Simulation summary

crystal & system & theory & remark & result \\
\hline
gas-phase reaction PBr3 + H2O → PBr2(OH) + HBr & - & CCSD(T)//PBE0-D3(BJ) & not checked against measurements; the barrier from the reactants' complex may be much higher & activation enthalpy at 298 K (one step, from separated reactants) 183.0 kJ/mol \\
the gas-phase reaction HfCl4 + Si(OH)2(OSiH3)2 → Hf(OSi(OH)(OSiH3)2)Cl3 + HCl & second reactant: a molecular model of a geminal silanol; surface modeled: silica & PW6B95-D3(BJ)//ωB97X-D3(BJ) & not checked against measurements; the saddle lies below the separated products; another of the model's groups binds in the highest saddle, which may lie too low & activation enthalpy at 298 K (from separated reactants, singlet path) -27.8 kJ/mol \\
vapor-phase ligand metathesis of SiHCl$_{3}$ with SiH$_{3}$N(CH$_{3}$)$_{2}$ giving SiHCl$_{2}$N(CH$_{3}$)$_{2}$ and SiH$_{3}$Cl & - & PW6B95-D3(BJ)//ωB97X-D3(BJ) & not checked against measurements; part of the path wasn't followed, so the barrier may be higher & activation enthalpy at 298 K (from separated reactants, singlet path) 43.4 kJ/mol \\
gas-phase reaction SiH3(NsBu2) + H2O → SiH3(OH) + HNsBu2 & - & CCSD(T)//PBE0-D3(BJ) & not checked against measurements; the barrier from the reactants' complex may be much higher & activation enthalpy at 298 K (one step, from separated reactants) 72.6 kJ/mol \\
gas-phase reaction AlH2(tBu) → AlH3 + Me2C=CH2 & - & CCSD(T)//PBE0-D3(BJ) & the same calculation in ωB97M-V missed its lab check & activation enthalpy at 298 K (one step) 120.2 kJ/mol \\
gas-phase reaction GeMe4 + H2O → GeMe3(OH) + CH4 & - & ωB97M-V//PBE0-D3(BJ) & not checked against measurements; the barrier from the reactants' complex may be much higher & activation enthalpy at 298 K (one step, from separated reactants) 204.5 kJ/mol; Gibbs energy of activation at 298 K and 1 bar (one step, from separated reactants) 244 kJ/mol; Gibbs energy of activation at 500 K and 1 bar (one step, from separated reactants) 271 kJ/mol; Gibbs energy of activation at 700 K and 1 bar (one step, from separated reactants) 298 kJ/mol \\
gas-phase reaction BH2N(C(CH3)(NCH(CH3)2))(CH(CH3)2) → CH3CH(CH3)NC(CH3)NC(CH3)CH3 + BH3 & - & ωB97M-V//PBE0-D3(BJ) & this method missed its lab check on main-group barriers; the saddle lies below the separated products & activation enthalpy at 298 K (one step) 124.5 kJ/mol \\
gas-phase reaction CdH2 → Cd + H2 & - & r2SCAN-D4//ωB97M-V & not checked against measurements & activation enthalpy at 298 K (one step) 279.8 kJ/mol \\
the gas-phase abstraction Ru(CH2CHCHCH2)(PhEt) + OH → Ru(cyclo[C(CH2CH2)CHCHCHCHCH])(CH2CHCHCH2) + H2O & PhEt: ethylbenzene & PBE0-D3(BJ)//ωB97X-D3(BJ) & the same calculation in ωB97M-V missed its lab check on activation energies & activation enthalpy at 298 K (from separated reactants, doublet path) -28.2 kJ/mol \\
SiCl(CH₃)₃ + AlCl₃ → SiCl₂(CH₃)₂ + Al(CH₃)Cl₂ (gas-phase ligand exchange) & - & ωB97M-V//ωB97X-D3(BJ) & not checked against measurements & activation enthalpy at 298 K (from separated reactants, singlet path) 124.6 kJ/mol \\
the gas-phase oxidative addition W(CO)5 + HCl → WHCl(CO)5 & - & PW6B95-D3(BJ)//ωB97X-D3(BJ) & the same calculation in ωB97M-V missed its lab check on activation energies & activation enthalpy at 298 K (from separated reactants, singlet path) -22.1 kJ/mol \\
the gas-phase reaction Lu(NEtMe)3 → LuH(NEtMe)2 + MeN=CHMe & - & ωB97M(2)//PBE0-D3(BJ) & not checked against measurements; the saddle lies below the separated products & activation enthalpy at 298 K (one step) 83.7 kJ/mol \\